Computed values

Task: estimate the HSE06 ΔSCF on r2SCAN geometries result for B on Si's site next to F on O's site in α-quartz SiO2 (P3221) (charge 0, atom: O with 1 B at 1.37 Å and 1 Si at 1.62 Å, 1.4 Å from the defect) (remark: such values missed their lab check).
Answer: ΔE_B(O 1s) relative to the perfect crystal -0.06 eV

Task: estimate the r2SCAN + Boltzmann transport with a constant relaxation time result for ScNi₂Si₂ (I4/mmm, no. 139) (r2SCAN-optimized geometry) (remark: this method missed its lab check on Hall coefficients for a constant mean free path).
Answer: 295 K ordinary Hall coeff. (low field, B along a, − for electrons, + for holes) 1.29 ×10⁻¹⁰ m³/C, ordinary part of the weak-field Hall coefficient at 295 K for H//c (R_H < 0 if electron-like) -1.06 ×10⁻¹⁰ m³/C and ordinary R_H at 295 K (low-field limit, directional average, negative if electron-like) 0.506 ×10⁻¹⁰ m³/C